Computed values

Mo/o-HfO2/Mo stack in short circuit ((001)-oriented Pca2_1 film, (110)-oriented metal), 8 cation planes thick, bcc Mo strained to fit the film, abrupt single-domain model, polarization counted from cubic fluorite, with 1 O removed for each outermost cation at its top interface, polarized toward the top interface, at the interface that the polarization points away from by r²SCAN+rVV10 (remark: not checked against measurements) => O(film)–Mo(electrode) contacts per unit interface area 19.1 per nm², minimum O(film)–Mo(electrode) interatomic distance d_min 2.07 Å, average contact length d_avg from oxygen in the film to molybdenum in the electrode 2.20 Å, Hf(film)–Mo(electrode) contacts per unit interface area 28.0 per nm², minimum Hf(film)–Mo(electrode) interatomic distance d_min 2.91 Å, average contact length d_avg from hafnium in the film to molybdenum in the electrode 3.39 Å